* rutile FeF2 (space group P42/mnm), +1.12% shear strain between [110] and [001]: r2SCAN+rVV10 (remark: doubtful: it includes the strain energy of another functional's geometry) total energy per atom referenced to zero strain 0.165 meV/atom
* GaAlP2 (space group R3m), (11-20)-plane biaxial strain: +3%, cell clamped out of plane: PBE+D3(BJ) m_e* 0.12 mₑ
* cesium silver antimony chloride double perovskite: GGA-PBE hole effective mass m_h* harmonically averaged over directions 0.433 mₑ
* LaYCuS4 (space group I4mm), at 15 GPa: GGA-PBEsol density of states N(E) averaged over approximately E_F ± 0.2 eV 0.172 states/eV per atom